r2SCAN gives Cu12Ga3Ge (space group P4/mmm) an interband part of Im ε(ω) at a photon energy of 0.5 eV of 52, an interband part of Im ε(ω) at a photon energy of 0.75 eV of 35, an interband part of Im ε(ω) at a photon energy of 1 eV of 15, an interband part of Im ε(ω) at a photon energy of 1.25 eV of 12, an interband part of Im ε(ω) at a photon energy of 1.5 eV of 11 and an interband part of Im ε(ω) at a photon energy of 2 eV of 10.

r2SCAN gives U3Cu3Sb4 (space group I-43d) a shortest Cu–Sb bond length of 2.70 Å and a shortest U–Cu bond length of 2.97 Å.

r2SCAN gives Tl2Mo9S11 (space group No. 148) a volumetric mass density of 5.97 g/cc.

r2SCAN gives La5Si2 (space group No. 15) a K of 28.6 GPa.